Simulation summary

Compound  System  Functional  Remark  F 1s binding energy (referenced to the vacuum level of the adsorbate-free surface, calibrated to one measured line) [eV]
bare monoclinic HfO2(-111)  F atom (in F4W; bonded to W; F-W 1.84 Å) of the adsorbed product of the step WF5* → WF4* + F* (earlier: WF6 dissociates at its bond to F), coverage 0.76 per nm²  PBEsol ΔSCF on r2SCAN+rVV10 geometries  its lab check passed, but had no case like this; the product may have lower forms  691.06